First-principles data

Al-site Zr at the [1-10] symmetric tilt Σ3 (111) grain boundary in CsCl-type RhAl, most stable site, one solute atom per 0.61 nm²
functional: r2SCAN
shortest Zr-Rh distance from the solute: 2.61 Å
shortest Zr-Al distance from the solute: 2.92 Å
Voronoi volume of the Zr solute: 14.2 Å3